| Crystal | Space group | System | Method | Remark | Result |
|---|---|---|---|---|---|
| bare Al(111) | - | ordered monolayer of the alkyne C20H38 (R-C≡CH → RCC* + ½ H2, R = octadecyl), 4.15 molecules per nm², 2 per cell | rev-vdW-DF2 | this kind of calculation missed its lab check; such tilts were far too large | mean tilt angle θ of the tails relative to the surface normal 43 degrees |
| initially bare monoclinic HfO2(-111), then modified (added HBr: 0.8 per nm²) | - | recoil ejection of Br from the surface, kick along the outward normal to the Br atom, which has 3 Br-Hf bonds to the surface and is outermost, 1.31 nm² cell at 0 K | r2SCAN molecular dynamics | not checked against measurements; it probably comes clear as an ion, and the cost of making it neutral is counted | recoil energy threshold 5.49 eV; threshold recoil energy / frozen-atom removal energy 1.09 |
| interstitial O near the interface of amorphous ZrO2 on amorphous SiO2 | - | 0.4 Å into the amorphous ZrO2 from interface 1, bonded to 1 O + 1 Zr at charge +2, bonded to 1 Si + 1 Zr at charge -2 | HISS | one site in one model; includes a wider rearrangement of the stack; not converged with the cell's size; the same calculation in HSE06 missed its lab check | effective Hubbard correlation energy U of the defect at charge +1 0.74 eV; effective Hubbard correlation energy U of the defect at charge 0 0.38 eV; effective Hubbard correlation energy U of the defect at charge -1 -0.48 eV |
| AlN(0001) surface with three F atoms per four surface Al atoms | - | F atom (bonded to H, and to Al of the surface) of intact adsorbed HF, surface coverage 1.00 nm⁻² | r2SCAN+rVV10 | the slab has an unscreened polarization field; partly dissociated, with a bond stretched by over 18%; a bond of the surface opens | bond distance R(F–H) 1.16 angstrom; distance from adsorbate F to the bonded surface Al atom 1.77 angstrom; perpendicular height above the outermost heavy atom of the adsorbate-free substrate 0.0 angstrom |
| AlH<sub>2</sub>(acac) adsorbed on Al/Ru-terminated RuAl(110) | - | acac: acetylacetonate | optB88-vdW//rev-vdW-DF2 | the same calculation in rev-vdW-DF2 missed its lab check on binding energies | free energy of adsorption with harmonic vibrational contributions at 200 °C and 10 Pa -2.27 eV; free energy of adsorption with harmonic vibrational contributions at 300 °C and 10 Pa -2.00 eV; free energy of adsorption with harmonic vibrational contributions at 400 °C and 10 Pa -1.72 eV |
| cubic boron nitride | #216 | pair made of a B-site vacancy and an O substitutional on N, charge 0, spin 1, about C3v symmetry, nucleus: B with 4 N at 1.51 to 1.58 Å, 1.51 Å from the atom with the most spin, mean of 3 alike | HSE06 hybrid DFT | - | ¹¹B quadrupolar coupling constant C<sub>Q</sub> -0.45 MHz; electric field gradient asymmetry parameter 0.54; atomic spin population (Voronoi partitioning) -0.008 electrons; s-orbital spin population in the atom's PAW sphere -0.004 electrons; atomic p spin population ρ<sub>p</sub> (PAW sphere) -0.011 electrons |
| TiH<sub>3</sub>Cl + BH<sub>3</sub> → TiH<sub>4</sub> + BH<sub>2</sub>Cl (gas-phase ligand exchange) | - | - | PW6B95-D3(BJ)//ωB97X-D3(BJ) | not checked against measurements | heat of reaction ΔH at 298 K 114.5 kJ/mol |
| otherwise H-covered Si(110) | - | band of the antisymmetric Si-H stretch of SiH3 bonded to Si (one mode per cell) at the reacting site after the step Si2H6(g) → Si2H5* + H* (at two bonded surface atoms (bare Si and bare Ge)), 1.3 nm² cell | r2SCAN+rVV10 | the product may have lower forms | average length of the stretching bonds 1.483 angstrom; Cartesian force constant of the bonded pair projected onto the bond axis 16.8 eV/Å² |
| a-SiO<sub>2</sub> with an areal fluorine density of 4.1×10¹⁴ cm⁻² | - | ligand transfer F* + SOCl2 → Cl* + SOFCl, which hands Cl to a top Si atom (originally bonded to 3 O and 1 F), 1.45 nm² slab cell | RPBE//r2SCAN+rVV10 | not checked against measurements; one patch of a glass that a learned potential made; the surface is metastable, as it has a lower form | initial-state adsorption energy E<sub>ads</sub> (negative values indicate binding) 0.33 eV; reaction energy ΔE = E(separated products) − E(separated reactants) 0.53 eV; energy of reaction from the isolated reactants to the adsorbed products, without desorption 1.34 eV; desorption energy of the product molecule -0.80 eV |
| cubic cobalt monosilicide | #198 | free-standing 1.1 nm thick (100) film, 20-atomic-layer slab, both surfaces Co/Si-terminated and cut 0.87 Å above the next Co/Si layer, ordered N adlayer on the top surface at 5.2 atoms/nm² | RPBE on rescaled r2SCAN geometries | functionals differ widely on its moments | density of states at the Fermi energy per conductor atom 0.502 states/(eV atom) |
| wurtzite Al<sub>0.67</sub>Sc<sub>0.33</sub>N co-doped with Zn (2.08% of cation sites) and Hf (2.08% of cation sites) | - | zero stress, one Al<sub>30</sub>Sc<sub>16</sub>HfZnN<sub>48</sub> SQS supercell, coherent switching path through the planar layered-hexagonal structure | DFT-LDA | the same calculation in r2SCAN+rVV10 missed its lab check; real films switch at far lower fields | intrinsic coercive field from the maximum slope of the switching path, forward 7.1 MV/cm; intrinsic coercive field from max. dE/dP along the path, backward switching 6.1 MV/cm |
| SiHCl<sub>3</sub>/NiSi(111) (Ni/Si termination, acac precoverage 1.9 × 10¹⁴ cm⁻²) | - | 1.54 nm² cell, acac: acetylacetonate | rev-vdW-DF2 | - | largest Cl-Si bond length inside the adsorbate 2.05 angstrom; intra-adsorbate Si–H bond length 1.47 angstrom |
| the reaction N2O* → NO* + N* on Ru(0001) precovered with 2.9 PF3 per nm² | - | 1.02 nm² cell | harmonic transition-state theory on r2SCAN+rVV10//rev-vdW-DF2 | the same calculation in rev-vdW-DF2 missed its lab check on clean surfaces' barriers | lg(k<sub>fwd</sub>/s⁻¹) at 200 °C 11.4; lg(k<sub>fwd</sub>/s⁻¹) at 300 °C 11.7; lg(k<sub>fwd</sub>/s⁻¹) at 400 °C 11.9; log10 of the reverse rate coefficient in s⁻¹ per surface site at 300 °C, for unit coverages of the reacting species -7.6; log10 of the reactive sticking probability at 300 °C, assuming no blocking by the layer 0.0 |
| gaseous SiCl2(NMe2) | - | name: dichloro(dimethylamido)silicon | G0W0@ωB97X-D3(BJ)//ωB97X-D3(BJ) | not checked against measurements | electron binding energy of occupied level 7, numbered downward from the highest with degenerate levels taken together 12.7 eV; electron binding energy of occupied level 8, numbered downward from the highest with degenerate levels taken together 13.0 eV; electron binding energy of occupied level 9, numbered downward from the highest with degenerate levels taken together 13.4 eV; electron binding energy of occupied level 10, numbered downward from the highest with degenerate levels taken together 13.8 eV; electron binding energy of occupied level 11, numbered downward from the highest with degenerate levels taken together 13.8 eV; electron binding energy of occupied level 12, numbered downward from the highest with degenerate levels taken together 13.8 eV |
| bare (110)-oriented copper surface | - | ordered monolayer of the phosphonic acid C10H6F17O3P (R-PO(OH)2 → RPO3H* + ½ H2, R = 1H,1H,2H,2H-perfluorodecyl), areal density 3.19 nm⁻², 2-molecule supercell | optB88-vdW on rev-vdW-DF2 geometries | not checked against measurements; noisy by about 0.05 eV | work function of the surface without the monolayer 4.78 eV |
| oxidation of the Ge–Si bond in the SiGe cluster model Ge(SiH<sub>3</sub>)(OH)<sub>2</sub>-SiH<sub>3</sub> by H<sub>2</sub>O<sub>2</sub> in aqueous solution | - | 1 extra explicit H2O, etchant concentration 1 mol/L, multi-step oxidative route | LC-ωPBE-D3(BJ)/SMD//B3LYP-D4 | this method missed its lab check; no saddle was found, so a constrained structure stands in for it; in ωB97M-V/SMD it lies below a neighboring minimum, so is no barrier from that side | free energy of the second transition state (Ge–Si bond breaking) relative to the isolated reactants at 25 °C 99.9 kJ/mol |